DFT results

1. cleavage of the Si–O bond by aqueous HF₂⁻ in the Si(OH)F₂-OSi(OH)₃ cluster model of SiO₂, with 3 extra explicit water molecules and 1 M etchant, via an associative route other than the lowest route identified: ωB97M-V/C-PCM//B3LYP-D4 (remark: this method missed its lab check) Gibbs free energy barrier at 25 °C (largest rise from the reactants or any preceding minimum) 54.2 kJ/mol
2. the aqueous cleavage of the Si-O bond of Si(OSi(OH)3)2F-OSi(OH)3 (a cluster model of SiO2) by HF2⁻, 3 further explicit waters, etchant at 1 mol/L, associative path: ωB97M-V/SMD//B3LYP-D4 (remark: this method missed its lab check) Gibbs free energy barrier at 25 °C (largest rise from the reactants or any preceding minimum) 52.1 kJ/mol, log10(k_Eyring/s⁻¹) per bond at 25 °C with 1 mol/L etchant 3.7, log_10 of the second-order transition-state theory rate constant per bond in M⁻¹ s⁻¹ (25 °C, dilute limit) 5.9
3. aqueous cleavage of the Si-O bond of Si(CH(CH3)2)(OH)2-OSiH3 (a cluster model of a low-k film or a silane's monolayer) by water (helped by H3PO4), microsolvated by 3 extra waters, 1 mol/L etchant, associative route: ωB97M-V/C-PCM//B3LYP-D4 (remark: this method missed its lab check) Gibbs free energy barrier at 25 °C (largest rise from the reactants or any preceding minimum) 111.1 kJ/mol, log10(k_Eyring/s⁻¹) per bond at 25 °C with 1 mol/L etchant -6.7
4. aqueous cleavage of the Si-N bond of Si(NH2)2F-NHSiH3 (a cluster model of silicon nitride) by acetic acid, with 3 extra explicit water molecules and 1 M etchant, via an associative route other than the lowest route identified: r2SCAN-D4/SMD//B3LYP-D4 (remark: this method missed its lab check; ωB97M-V's Si-N barriers are far below those from measured etch rates) Gibbs free energy barrier at 25 °C (largest rise from the reactants or any preceding minimum) 51.2 kJ/mol
5. Si–Si bond cleavage in the silicon cluster model Si(SiH₃)F₂-SiH₃ by OH⁻ in the presence of N(CH₃)₄⁺ in aqueous solution, associative route in 1 M pre-associated etchant with 3 extra explicit solvent waters: LC-ωPBE-D3(BJ)/SMD//B3LYP-D4 (remark: this method missed its lab check) Gibbs free energy barrier at 25 °C (largest rise from the reactants or any preceding minimum) 56.3 kJ/mol, log10 of the per-bond transition state theory rate in s⁻¹ at 25 °C with 1 M preformed etchant complex 2.9
6. Si-Si bond cleavage in Si(SiH₃)₂(OH)-SiH₃ (a cluster model of silicon) by F⁻ in aqueous solution, no further explicit waters, etchant at 1 mol/L, associative path: r2SCAN-D4/SMD//B3LYP-D4 (remark: this method missed its lab check; with so few waters the separated reactants lie too high, so the etchant seems too reactive) Gibbs free energy barrier at 25 °C (largest rise from the reactants or any preceding minimum) 30.9 kJ/mol, log10(k_Eyring/s⁻¹) per bond at 25 °C with 1 mol/L etchant 7.4
7. aqueous cleavage of the Si-N bond of Si(NH2)2-NH in the ring Si(NH2)2NH(SiH2NH)2 (a cluster model of silicon nitride) by HF with H3O⁺, 3 additional explicit water molecules, 1 M preassociated etchant, alternative associative pathway, not the lowest path found: PBE0-D3(BJ)/SMD//B3LYP-D4 (remark: this method missed its lab check; ωB97M-V's Si-N barriers are far below those from measured etch rates) Gibbs free energy barrier at 25 °C (largest rise from the reactants or any preceding minimum) 32.0 kJ/mol
8. Si(GeH₃)(OH)₂-H + OH⁻ (aqueous Si-H cleavage, SiGe cluster model), microsolvated by 3 extra waters, 1 mol/L etchant, associative route: r2SCAN-D4/SMD//B3LYP-D4 (remark: this method missed its lab check) Gibbs free energy barrier at 25 °C (largest rise from the reactants or any preceding minimum) 50.2 kJ/mol, log10(k_Eyring/s⁻¹) per bond at 25 °C with 1 mol/L etchant 4.0
9. Ti-N scission by HF at an oxidized Ti nitride surface (aqueous, cluster model Ti(OH)₃-NHTi(OH)₃), 3 extra explicit H2O, [etchant] = 1 M, incoming ligand coordinates to the metal first: LC-ωPBE-D3(BJ)/SMD//B3LYP-D4 (remark: this method missed its lab check; the metal has fewer neighbors than in many solids, so may react far more easily than its film; the metal may hold too few waters; ωB97M-V's barriers on metals are below measured ones; forms with a further bridge, which can be much lower, were left out) Gibbs free energy barrier at 25 °C (largest rise from the reactants or any preceding minimum) 24.5 kJ/mol, log10(k_Eyring/s⁻¹) per bond at 25 °C with 1 mol/L etchant 8.5
10. aqueous cleavage of the Si-O bond of Si(OH)2-O in the ring Si(OH)2O(Si(OH)2O)2 (a cluster model of strained SiO2) by OH⁻, microsolvated by 3 extra waters, 1 mol/L etchant, associative route: r2SCAN-D4/SMD//B3LYP-D4 (remark: this method missed its lab check) Gibbs free energy barrier at 25 °C (largest rise from the reactants or any preceding minimum) 51.5 kJ/mol, log10(k_Eyring/s⁻¹) per bond at 25 °C with 1 mol/L etchant 3.8
11. Si–Si scission in Si(OH)₃-SiH₃ (Si cluster model) by HO₂⁻ in water without O–O scission, microsolvated by 3 extra waters, 1 mol/L etchant, associative route: LC-ωPBE-D3(BJ)/SMD//B3LYP-D4 (remark: this method missed its lab check) Gibbs free energy barrier at 25 °C (largest rise from the reactants or any preceding minimum) 62.5 kJ/mol, log10(k_Eyring/s⁻¹) per bond at 25 °C with 1 mol/L etchant 1.8
12. the aqueous cleavage of the Si-N bond of Si(OH)2F-NHSiH3 (a cluster model of silicon nitride) by H3PO4, 3 further explicit waters, etchant at 1 mol/L, associative path: PBE0-D3(BJ)/SMD//B3LYP-D4 (remark: this method missed its lab check; ωB97M-V's Si-N barriers are far below those from measured etch rates) Gibbs free energy barrier at 25 °C (largest rise from the reactants or any preceding minimum) 30.2 kJ/mol, log10(k_Eyring/s⁻¹) per bond at 25 °C with 1 mol/L etchant 7.5
13. the aqueous cleavage of the Si-O bond of SiF3-OPO(OH)2 (a cluster model of phosphosilicate glass) by F⁻, 3 further explicit waters, etchant at 1 mol/L, associative path: ωB97M-V/C-PCM//B3LYP-D4 (remark: this method missed its lab check) Gibbs free energy barrier at 25 °C (largest rise from the reactants or any preceding minimum, including off-path minima) 37.5 kJ/mol, log10(k_Eyring/s⁻¹) per bond at 25 °C with 1 mol/L etchant 6.2
14. the aqueous cleavage of the Ge-Ge bond of GeH(OH)2-GeH3 (a cluster model of germanium) by F⁻, 3 further explicit waters, etchant at 1 mol/L, an alternative to the lowest path found, associative path: LC-ωPBE-D3(BJ)/SMD//B3LYP-D4 (remark: this method missed its lab check; ωB97M-V's barriers for Ge and SiGe are far above those from measured etch rates) Gibbs free energy barrier at 25 °C (largest rise from the reactants or any preceding minimum) 138.3 kJ/mol
15. the aqueous cleavage of the In-O bond of In(OH)2(H2O)-OSi(OH)3 (a cluster model of a silicate of In) by water, 3 further explicit waters, in pure water, hydrolysis: r2SCAN-D4/SMD//B3LYP-D4 (remark: this method missed its lab check; the metal has fewer neighbors than in many solids, so may react far more easily than its film; the metal may hold too few waters; ωB97M-V's barriers on metals are below measured ones; forms with a further bridge, which can be much lower, were left out) Gibbs free energy barrier at 25 °C (largest rise from the reactants or any preceding minimum) 25.3 kJ/mol, log10(k_Eyring/s⁻¹) per bond at 25 °C in pure water 8.4
16. combined attack of H₃PO₄(aq) and H₃O⁺(aq) that cleaves the Si–N bond in silicon nitride modeled as the cluster SiF₃-NHSiH₃, 3 additional explicit water molecules, 1 M preassociated etchant, alternative associative pathway, not the lowest path found: LC-ωPBE-D3(BJ)/SMD//B3LYP-D4 (remark: this method missed its lab check; ωB97M-V's Si-N barriers are far below those from measured etch rates) Gibbs free energy barrier at 25 °C (largest rise from the reactants or any preceding minimum) 65.7 kJ/mol
17. the aqueous cleavage of the Ge-Si bond of GeH(GeH3)(SiH3)-SiH3 (a cluster model of SiGe) by F⁻, 3 further explicit waters, etchant at 1 mol/L, an alternative to the lowest path found, direct path with no adduct: LC-ωPBE-D3(BJ)/SMD//B3LYP-D4 (remark: this method missed its lab check; rough, as a constrained structure stands in for a saddle; ωB97M-V's barriers for Ge and SiGe are far above those from measured etch rates) Gibbs free energy barrier at 25 °C (largest rise from the reactants or any preceding minimum) 196.3 kJ/mol
18. Si–O bond cleavage in SiF₃-OSiH₃ (a cluster model of SiO₂) by F⁻ in aqueous solution, microsolvated by 3 extra waters, 1 mol/L etchant, associative route: r2SCAN-D4/SMD//B3LYP-D4 (remark: this method missed its lab check; rough, as its top isn't a saddle) Gibbs free energy barrier at 25 °C (largest rise from the reactants or any preceding minimum) 43.3 kJ/mol, log10(k_Eyring/s⁻¹) per bond at 25 °C with 1 mol/L etchant 5.2
19. Ge–Cl bond scission in Ge(OH)₃-Cl by F⁻(aq), microsolvated by 3 extra waters, 1 mol/L etchant, associative route: PBE0-D3(BJ)/SMD//B3LYP-D4 (remark: this method missed its lab check) Gibbs free energy barrier at 25 °C (largest rise from the reactants or any preceding minimum) 23.9 kJ/mol, log10(k_Eyring/s⁻¹) per bond at 25 °C with 1 mol/L etchant 8.6
20. Ge–H bond oxidation in GeH(GeH₃)₂-H (germanium cluster model) by aqueous H₂O₂, no further explicit waters, etchant at 1 mol/L, one-step oxidation: ωB97M-V/SMD//B3LYP-D4 (remark: this method missed its lab check; a closed shell was kept, though an open one is lower; B3LYP-D4 and ωB97M-V disagree, so the saddle may be misplaced; probably too high, as this functional overestimates saddles with a long O-O bond; ωB97M-V's barriers for Ge and SiGe are far above those from measured etch rates) Gibbs free energy barrier at 25 °C (largest rise from the reactants or any preceding minimum) 162.6 kJ/mol, log10(k_Eyring/s⁻¹) per bond at 25 °C with 1 mol/L etchant -15.7, log_10 of the second-order transition-state theory rate constant per bond in M⁻¹ s⁻¹ (25 °C, dilute limit) -15.7
21. Si–H bond cleavage in the silicon cluster model Si(SiH₃)₃-H by H₂F₃⁻ in aqueous solution, microsolvated by 3 extra waters, 1 mol/L etchant, associative route: ωB97M-V/C-PCM//B3LYP-D4 (remark: this method missed its lab check) Gibbs free energy barrier at 25 °C (largest rise from the reactants or any preceding minimum) 96.8 kJ/mol, log10(k_Eyring/s⁻¹) per bond at 25 °C with 1 mol/L etchant -4.2
22. splitting of Si(OSiH₃)₂(CH₃)–OSiH₃ (a cluster mimicking low-k organosilica) at the Si–O bond by HF₂⁻ under aqueous conditions, microsolvated by 3 extra waters, 1 mol/L etchant, associative route: LC-ωPBE-D3(BJ)/SMD//B3LYP-D4 (remark: this method missed its lab check) Gibbs free energy barrier at 25 °C (largest rise from the reactants or any preceding minimum) 71.8 kJ/mol, log10(k_Eyring/s⁻¹) per bond at 25 °C with 1 mol/L etchant 0.2
23. rupture of the Si–Br bond of the post-halogen-etch silicon model cluster Si(SiH₃)₃–Br by HF(aq), 1 further explicit water, etchant at 1 mol/L, associative path: DLPNO-CCSD(T)/CBS//B3LYP-D4 plus ωB97M-V/SMD solvation (remark: this method missed its lab check; rough, as its top isn't a saddle) Gibbs free energy barrier at 25 °C (largest rise from the reactants or any preceding minimum) 95.6 kJ/mol, log10(k_Eyring/s⁻¹) per bond at 25 °C with 1 mol/L etchant -4.0
24. aqueous cleavage of the Si-N bond of Si(OH)2-NH in the ring Si(OH)2NH(SiH2NH)3 (a cluster model of silicon nitride) by F⁻, microsolvated by 3 extra waters, 1 mol/L etchant, associative route: r2SCAN-D4/SMD//B3LYP-D4 (remark: this method missed its lab check; ωB97M-V's Si-N barriers are far below those from measured etch rates) Gibbs free energy barrier at 25 °C (largest rise from the reactants or any preceding minimum) 60.8 kJ/mol, log10(k_Eyring/s⁻¹) per bond at 25 °C with 1 mol/L etchant 2.1
25. cleavage of the Si–O bond by aqueous HF₂⁻ in the SiF₃-OSiF₃ cluster model of SiO₂, microsolvated by 3 extra waters, 1 mol/L etchant, associative route: r2SCAN-D4/SMD//B3LYP-D4 (remark: this method missed its lab check; rough, as its top isn't a saddle; a lower path may exist) Gibbs free energy barrier at 25 °C (largest rise from the reactants or any preceding minimum) 51.4 kJ/mol, log10(k_Eyring/s⁻¹) per bond at 25 °C with 1 mol/L etchant 3.8
26. the aqueous cleavage of the Si-N bond of Si(NH2)3-N(SiH3)2 (a cluster model of silicon nitride) by HF, 3 further explicit waters, etchant at 1 mol/L, an alternative to the lowest path found, associative path: LC-ωPBE-D3(BJ)/SMD//B3LYP-D4 (remark: this method missed its lab check; ωB97M-V's Si-N barriers are far below those from measured etch rates) Gibbs free energy barrier at 25 °C (largest rise from the reactants or any preceding minimum) 90.6 kJ/mol
27. the aqueous cleavage of the W-O bond of WO2(OH)-OWO2OH (a cluster model of WO3) by Cl⁻, 3 further explicit waters, etchant at 1 mol/L, an alternative to the lowest path found, a path on which the metal first binds the new group: ωB97M-V/SMD//B3LYP-D4 (remark: this method missed its lab check; the metal has fewer neighbors than in many solids, so may react far more easily than its film; the metal may hold too few waters; ωB97M-V's barriers on metals are below measured ones; forms with a further bridge, which can be much lower, were left out) Gibbs free energy barrier at 25 °C (largest rise from the reactants or any preceding minimum) 65.2 kJ/mol
28. aqueous-phase Ga–N bond scission in the GaN cluster model Ga(OH)₂(H₂O)-NHGa(OH)₂(H₂O) by HO₂⁻ without O–O cleavage in the anion, 3 extra explicit H2O, [etchant] = 1 M, incoming ligand coordinates to the metal first: r2SCAN-D4/SMD//B3LYP-D4 (remark: this method missed its lab check; the metal has fewer neighbors than in many solids, so may react far more easily than its film; the metal may hold too few waters; ωB97M-V's barriers on metals are below measured ones; forms with a further bridge, which can be much lower, were left out) Gibbs free energy barrier at 25 °C (largest rise from the reactants or any preceding minimum) 65.9 kJ/mol, log10(k_Eyring/s⁻¹) per bond at 25 °C with 1 mol/L etchant 1.2
29. the aqueous cleavage of the Si-N bond of Si(OH)-NH at a corner of the cage Si4(NH)6, whose other corners bear H (a cluster model of silicon nitride) by F⁻, 3 further explicit waters, etchant at 1 mol/L, an alternative to the lowest path found, associative path: r2SCAN-D4/SMD//B3LYP-D4 (remark: this method missed its lab check; ωB97M-V's Si-N barriers are far below those from measured etch rates) Gibbs free energy barrier at 25 °C (largest rise from the reactants or any preceding minimum) 42.1 kJ/mol
30. the aqueous cleavage of the Ge-N bond of Ge(OH)3-NH2 (a cluster model of the oxidised surface of a nitride of Ge) by F⁻, 3 further explicit waters, etchant at 1 mol/L, associative path: r2SCAN-D4/SMD//B3LYP-D4 (remark: this method missed its lab check) Gibbs free energy barrier at 25 °C (largest rise from the reactants or any preceding minimum) 23.8 kJ/mol, log10(k_Eyring/s⁻¹) per bond at 25 °C with 1 mol/L etchant 8.6
31. NH₂O⁻-induced splitting of the Si–N bond of the water-solvated silicon nitride cluster Si(NH₂)₂(OH)-NHSiH₃, microsolvated by 3 extra waters, 1 mol/L etchant, associative route: PBE0-D3(BJ)/SMD//B3LYP-D4 (remark: this method missed its lab check; ωB97M-V's Si-N barriers are far below those from measured etch rates) Gibbs free energy barrier at 25 °C (largest rise from the reactants or any preceding minimum) 65.4 kJ/mol, log10(k_Eyring/s⁻¹) per bond at 25 °C with 1 mol/L etchant 1.3
32. oxidation of the Si–Ge bond in the SiGe cluster model SiH(GeH₃)(SiH₃)-GeH₃ by H₂O₂ in aqueous solution, multistep oxidation in 1 M etchant with 3 extra explicit solvent waters: ωB97M-V/C-PCM//B3LYP-D4 (remark: this method missed its lab check; ωB97M-V's barriers for Ge and SiGe are far above those from measured etch rates) Gibbs free energy barrier at 25 °C (largest rise from the reactants or any preceding minimum) 148.5 kJ/mol, log10(k_Eyring/s⁻¹) per bond at 25 °C with 1 mol/L etchant -13.2